crystal  system  functional  remark  vacancy-mechanism activation energy referenced to Ta self-diffusion, ΔE_m − E_b with E_b positive for attraction [eV]
Rh on Ta's site in amorphous Ta50N32O18  mean over sites  PBEsol on r2SCAN geometries  not checked against measurements; a learned potential made the glass; only 1 site gave a value; sites were chosen for an easy hop of the host's atom  0.58
Ge on Ta's site in amorphous Ni50Ta50  mean over sites  PBEsol on r2SCAN geometries  the same calculation in r2SCAN missed its lab check; a learned potential made the glass; only 2 sites gave a value; sites were chosen for an easy hop of the host's atom  0.21
Bi-for-Ta substitution in amorphous Ni₅₀Ta₅₀  mean over sites  PBEsol on r2SCAN geometries  the same calculation in r2SCAN missed its lab check; a learned potential made the glass; some hops end in hardly any well; only 2 sites gave a value; sites were chosen for an easy hop of the host's atom  -0.99